Simulation summary

[IrCl5(H2O)]²⁻(aq) + Cl⁻(aq) ⇌ [IrCl6]³⁻(aq) + H2O | r²SCAN-D4/SMD//B3LYP-D4 with 12 explicit outer waters (remark: the same calculation in ωB97M-V/SMD missed its lab check; the method's mean absolute error on like measurements is 1.9 log units) | lg K for complex formation at 25 °C -7.5
complexation reaction [Fe(C3H2O4)(H2O)4]⁺ + C3H2O4²⁻ → [Fe(C3H2O4)2(H2O)2]⁻ + 2 H2O in water, ligand, in any protonation state: malonate | ωB97M-V/SMD//B3LYP-D4 with no outer waters (remark: this method missed its lab check; the method's mean absolute error on like measurements is 8.1 log units) | lg K for complex formation at 25 °C 19.3 | standard reaction Gibbs energy at 25 °C -110.4 kJ mol⁻¹
reaction of [Co(H2O)6]²⁺ with C3H6NO3⁻ in water to give [Co(C3H6NO3)(H2O)4]⁺ and 2 H2O, ligand, in any protonation state: L-serinate | LC-ωPBE-D3(BJ)/SMD//B3LYP-D4 with no outer waters (remark: the same calculation in ωB97M-V/SMD missed its lab check; the method's mean absolute error on like measurements is 8.8 log units) | lg K for complex formation at 25 °C 14.6
conversion of aqueous [Cu(H2O)6]²⁺ to [Cu(H3SiO4)(H2O)5]⁺ by uptake of H3SiO4⁻ and loss of H2O, ligand, in any protonation state: silicate | ωB97M-V/SMD//B3LYP-D4 with 12 explicit outer waters (remark: this method missed its lab check; the method's mean absolute error on like measurements is 1.8 log units) | lg K for complex formation at 25 °C 6.3 | standard reaction Gibbs energy at 25 °C -36.2 kJ mol⁻¹
the aqueous equilibrium [In(H2O)6]³⁺ + C7H3NO4²⁻ ⇌ [In(C7H3NO4)(H2O)4]⁺ + 2 H2O, ligand, in any protonation state: dipicolinate | r²SCAN-D4/SMD//B3LYP-D4 with no outer waters (remark: the same calculation in ωB97M-V/SMD missed its lab check; the method's mean absolute error on like measurements is 8.8 log units) | lg K for complex formation at 25 °C 29.1
[Ga(H2O)6]³⁺(aq) + CN⁻(aq) ⇌ [Ga(CN)(H2O)5]²⁺(aq) + H2O, ligand, in any protonation state: cyanide | ωB97M-V/SMD//B3LYP-D4 with 12 explicit outer waters (remark: this method missed its lab check; the method's mean absolute error on like measurements is 1.8 log units) | lg K for complex formation at 25 °C 7.2 | standard reaction Gibbs energy at 25 °C -41.3 kJ mol⁻¹
displacement of 2 H2O from aqueous [Ce(H2O)8]³⁺ by one HO2⁻ anion to form [Ce(HO2)(H2O)6]²⁺, ligand, in any protonation state: peroxide | LC-ωPBE-D3(BJ)/SMD//B3LYP-D4 with no outer waters (remark: the same calculation in ωB97M-V/SMD missed its lab check; the method's mean absolute error on like measurements is 8.8 log units) | lg K for complex formation at 25 °C 14.0
the aqueous equilibrium [Cu(H2O)6]²⁺ + CN⁻ ⇌ [Cu(CN)(H2O)4]⁺ + 2 H2O, ligand, in any protonation state: cyanide | ωB97M-V/C-PCM//B3LYP-D4 with no outer waters (remark: the same calculation in ωB97M-V/SMD missed its lab check) | lg K for complex formation at 25 °C 14.1
[Co(H2O)6]^2+ + C2H3N <=> [Co(C2H3N)(H2O)5]^2+ + H2O (aqueous), ligand, in any protonation state: acetonitrile | ωB97M-V/SMD//B3LYP-D4 with 12 explicit outer waters (remark: this method missed its lab check; the method's mean absolute error on like measurements is 1.8 log units) | lg K for complex formation at 25 °C 1.0 | standard reaction Gibbs energy at 25 °C -5.4 kJ mol⁻¹
the aqueous equilibrium [Ru(C2H7NO)(H2O)4]³⁺ + C2H7NO ⇌ [Ru(C2H7NO)2(H2O)2]³⁺ + 2 H2O, ligand, in any protonation state: ethanolamine | PBE0-D3(BJ)/SMD//B3LYP-D4 with no outer waters (remark: the same calculation in ωB97M-V/SMD missed its lab check; the method's mean absolute error on like measurements is 8.8 log units) | lg K for complex formation at 25 °C 14.7
ligand-exchange equilibrium [Cd(H2O)7]²⁺ + C2H7NO ⇌ [Cd(C2H7NO)(H2O)4]²⁺ + 3 H2O in water, ligand, in any protonation state: ethanolamine | DLPNO-CCSD(T)/CBS//B3LYP-D4 plus ωB97M-V/SMD solvation with no outer waters (remark: the same calculation in ωB97M-V/SMD missed its lab check; the method's mean absolute error on like measurements is 9.5 log units) | lg K for complex formation at 25 °C 8.4
F⁻ coordination to aqueous [CeF2(H2O)6]²⁺ forming [CeF3(H2O)5]⁺ and releasing H2O | r²SCAN-D4/SMD//B3LYP-D4 with 12 explicit outer waters (remark: the same calculation in ωB97M-V/SMD missed its lab check; the method's mean absolute error on like measurements is 1.9 log units) | lg K for complex formation at 25 °C 7.3